crystal	system	method	remark	bond dissociation energy (BDE) at 0 K [eV]
splitting of a free TaHF2 molecule into neutral TaHF and F fragments	-	CCSD(T)//ωB97X-D3(BJ)	not checked against measurements; a ground state's spin is unsure	6.94
cleavage of the AsH–CF3 bond in gas-phase AsH(CF3)	-	PBE0-D3(BJ)//ωB97X-D3(BJ)	not checked against measurements	2.44
splitting of a free OsOF4 molecule into neutral OsOF3 and F fragments	-	PBE0-D3(BJ)//ωB97X-D3(BJ)	not checked against measurements	3.65
the gas-phase dissociation C2HF5 → CF3 + CHF2	parent molecule: pentafluoroethane	CCSD(T)//ωB97X-D3(BJ)	not checked against measurements	4.12
the gas-phase dissociation AsO(OH) → As(OH) + O	-	B2GP-PLYP-D3(BJ)//ωB97X-D3(BJ)	not checked against measurements	5.60
gas-phase dissociation SiMe2(nPr) → SiMe2 + nPr	-	CCSD(T)//ωB97X-D3(BJ)	not checked against measurements	2.51
gas-phase dissociation GeMe3(tBu) → GeMe2(tBu) + CH3	-	r2SCAN-D4//ωB97X-D3(BJ)	not checked against measurements	3.15
gas-phase dissociation AlMe(CF3) → Al(CF3) + CH3	-	PBE0-D3(BJ)//ωB97X-D3(BJ)	not checked against measurements	1.95
gas-phase dissociation ZnCl(OPh) → Zn(OPh) + Cl	-	PBE0-D3(BJ)//ωB97X-D3(BJ)	not checked against measurements	4.37
the gas-phase dissociation Al(OH)2 → Al(OH) + OH	-	B2GP-PLYP-D3(BJ)//ωB97X-D3(BJ)	not checked against measurements	3.39
cleavage of the LaCl3–AsH3 bond in gas-phase LaCl3(AsH3)	-	B2GP-PLYP-D3(BJ)//ωB97X-D3(BJ)	not checked against measurements	0.75
gas-phase dissociation Te(vinyl)2 → Te(vinyl) + C2H3	-	r2SCAN-D4//ωB97X-D3(BJ)	not checked against measurements	2.42